DFT results

compound	symmetry	system	lab value	functional	remark	result
bcc W(110)/W(110) interface with 15.8 × 10¹⁴ O atoms/cm² between the two sides	-	listed from the bottom up, close-packed rows parallel	-	r2SCAN meta-GGA	this method missed its lab check; an idealized interface	work of separation along the weakest cleavage plane 1.22 J/m²
3C-SiC	-	Pd_C defect, charge +2, no free-carrier scattering	-	PBEsol (partly with r2SCAN force constants) + T-matrix and Boltzmann transport	the same calculation in r2SCAN missed its lab check on dopants that give free carriers; the defect's scattering is probably a little low; may not be converged in the phonon mesh; rough, as it's largely extrapolated to long waves; from a small supercell, whose images affect the defect strongly	lattice thermal conductivity at 300 K for a defect concentration of 1 × 10²¹ cm⁻³ 50.1 W/(m·K)
gaseous Mn(OAc)2	-	name: bis(acetato)manganese	-	B2GP-PLYP-D3(BJ)//ωB97X-D3(BJ)	not checked against measurements; a ground state's spin is unsure	electron affinity (adiabatic) 0.30 eV; first VDE of the corresponding monoanion 1.44 eV
c-Si	-	Tl_Si defect, net spin 1 μB at charge 0 and 0 μB at charge -1	-	HSE06 + one-dimensional multiphonon theory	from an extrapolated curve; other routes probably dominate; near or past the s-wave limit, so it only shows fast capture; such values missed their lab check badly, and real capture can be far faster	σp(T = 300 K) for direct multiphonon capture of a hole at a defect of charge -1 5.8e-14 cm²; σp(T = 150 K) for direct multiphonon capture of a hole at a defect of charge -1 3.4e-14 cm²; σp(T = 450 K) for direct multiphonon capture of a hole at a defect of charge -1 8.2e-14 cm²; direct multiphonon hole capture coefficient at 300 K for the defect in charge state -1 8.9e-07 cm³/s; apparent activation energy Eσ for hole capture at charge -1, from the cross-section near 300 K 0.02 eV
rhombohedral YOF	R3̄m, #166	Zr_Y defect	-	HSE06 hybrid DFT	-	dNN(Zr–O) at q = -2 2.19 Å; Δr(Zr) from the lattice site, q = -2 0.33 Å; dNN(Zr–O) at q = -3 2.08 Å; Δr(Zr) from the lattice site, q = -3 0.32 Å
gaseous SiH2(NCO)	-	name: dihydrido(isocyanato)silicon	-	ωB97X-D3(BJ)	-	stockholder (Hirshfeld) charge on Si 0.33 e; Hirshfeld charge per H atom -0.06 e; Hirshfeld charge on the isocyanato ligand -0.21 e; Hirshfeld ρs(Si) 0.77; Hirshfeld spin on each H 0.06; Hirshfeld spin population on the isocyanato ligand 0.12
a 5-atom Rh cluster on bare MgO(100)	-	lowest form found, unreacted with the surface	-	rev-vdW-DF2	the same calculation in r2SCAN+rVV10 missed its lab check	cluster binding energy per atom vs. separated adatoms on the surface (positive = bound) 2.06 eV; ΔE for detaching one adatom to infinite separation on the surface 3.30 eV; formation energy per atom with respect to bulk metal 2.33 eV; Eb = (E_slab + n E_atom − E_cluster/slab)/n 3.78 eV; binding energy relative to separate adsorbed clusters of 3 and 2 atoms (positive if bound) 4.13 eV
fluorite CaF₂	-	(Hᵢ–Fᵢ) defect complex, charge 0, atom: F with 1 H at 1.00 Å, 8 F at 2.32 to 2.47 Å and 5 Ca at 2.63 to 2.85 Å, part of the defect	-	PBEsol ΔSCF on r2SCAN geometries	such values missed their lab check, which had only other elements	ΔEB(F 1s) relative to the perfect crystal 1.81 eV
Si:Hf₀.₅Zr₀.₅O₂ in the antipolar Pbca phase, 6.25 cation% Si	-	clamped to the polar phase's (001) plane at +3% biaxial strain, in its own lowest orientation, one quasi-random Hf15Zr15Si2O64 cell	-	DFT (PBEsol)	not checked against measurements	E − E(monoclinic film) 128.9 meV per formula unit
(112)-oriented MoSi₂ surface	I4/mmm, #139	outer planes as cut: Si/Mo/Si/Si at depths of 0.0/0.6/1.3/2.0 Å, axes: 3.2 × 3.2 × 7.9 Å	MoSi2 (I4/mmm): work function = 4.73 eV	r2SCAN+rVV10//rev-vdW-DF2	not checked against measurements	workfunction 4.9 eV
amorphous InGaZnO4 (cooled at 3 K/ps)	-	Ga atom (bonded to 4 O at 1.82 to 1.90 Å), defect-free, quenched sample 3	-	r2SCAN with semicore states	such values missed their lab check; a learned potential made the glass	C_Q(⁷¹Ga) 20.4 MHz
clean molybdenum (110) surface	-	reaction [C4H4N]* + MoO2Cl2 → Cl* + [C4H4N]MoO2Cl* at a full inhibitor layer of pyrrole (bound by pyrrole → C4H4N* + ½ H2; 4.6 per nm²), 1.54 nm² cell, gas at 10 Pa	-	transition-state theory on r2SCAN+rVV10	not checked against measurements; from a constrained structure, not a true saddle; the adsorbed precursor is ionized, so this holds only at about one per cell; the product can fall back, so it assumes a further step that takes 1 s; with estimated vibrations	log10 of the net rate per site in s⁻¹ at 250 °C, ignoring competing reactions -9.3; log10 of the net rate per site in s⁻¹ at 400 °C, ignoring competing reactions -10.4; log10 of the net rate per site in s⁻¹ at 550 °C, ignoring competing reactions -11.1
SiO₂ layer on Si(001)	-	Si dangling bond (backed by three Si, a model of the Pb1 centre) near the interface, 0.6 Å into the Si from interface 2, total charge 0, reaction: Si-H + HCl → Si-Cl + H2	-	HSE06 hybrid DFT	one path at one site in one model; not checked against measurements	energy of the initial state with respect to a lone neutral passivated site and a free HCl molecule 0.95 eV; saddle-point energy measured from the neutral passivated site and a gas-phase HCl molecule at infinite separation 2.03 eV; energy of the final configuration relative to an isolated uncharged passivated centre and one HCl molecule in vacuum 0.34 eV; reaction energy at infinite separation of reactants and products -0.12 eV
isolated neutral H–Rh diatomic system	-	lowest electronic state found, head-on collision, by centre-of-mass energy	-	scalar-relativistic Hartree-Fock	not checked against measurements	minimum internuclear distance at a collision energy of 1000 eV 0.1906 Å; minimum internuclear distance at a collision energy of 3000 eV 0.1021 Å
alpha-Al₂O₃	-	Fᵢ defect, charge -1, no free-carrier scattering, 1e20 defects/cm³, averaged over directions	-	HSE06 (partly with r2SCAN force constants) + T-matrix and Boltzmann transport	the same calculation in r2SCAN missed its lab check on dopants that give free carriers; the defect's scattering is probably a little low	kL (T = 200 K) 54.5 W/(m·K); kL (T = 400 K) 22.6 W/(m·K); kL (T = 600 K) 15.0 W/(m·K)
the gas-phase ion-pair formation e⁻ + AcOH → CH3CO⁺ + OH⁻ + e⁻	-	parent molecule: acetic acid	-	ωB97M-V//ωB97X-D3(BJ)	not checked against measurements	thermochemical onset at 0 K 9.86 eV